Computed values

At the LDA level, polar orthorhombic (Pca21) ZrO₂ with Ge on 6.25% of the cation sites and Ti on 6.25% of the cation sites (zero external stress, random alloy modelled by one Zr₂₈Ge₂Ti₂O₆₄ SQS) (remark: not checked against measurements; uncertain, as one strain is very soft) shows a Hill bulk modulus of 192 GPa and a Hill shear modulus of 93 GPa. According to r2SCAN, the polar Pca2₁ phase of ZrO₂ with 6.25 cat.% Tm and compensating vacancies on 1.56% of O sites (zero external stress, random alloy modelled by one Zr₃₀Tm₂O₆₃ SQS) (remark: not checked against measurements) has a Hill bulk modulus of 202 GPa and a Hill shear modulus of 98 GPa. According to HSE06, polar orthorhombic (Pca21) HfO₂ with Y on 3.12% of the cation sites and V on 3.12% of the cation sites (zero external stress, random alloy modelled by one Hf₃₀YVO₆₄ SQS) (remark: not checked against measurements) has a Hill bulk modulus of 190 GPa and a Hill shear modulus of 103 GPa. According to HSE06, the polar Pca2₁ phase of Hf₀.₇₅Zr₀.₂₅O₂ with 6.25 cat.% Ba and compensating vacancies on 3.12% of O sites (zero external stress, random alloy modelled by one Hf₂₃Zr₇Ba₂O₆₂ SQS) (remark: not checked against measurements) has a Hill bulk modulus of 182 GPa and a Hill shear modulus of 97 GPa. According to LDA, polar orthorhombic (Pca21) HfO2 with Ba on 6.25% of the cation sites and W on 6.25% of the cation sites (stress-free, one quasi-random Hf28Ba2W2O64 cell) (remark: not checked against measurements; uncertain, as one strain is very soft) has a Hill bulk modulus of 210 GPa and a Hill shear modulus of 99 GPa.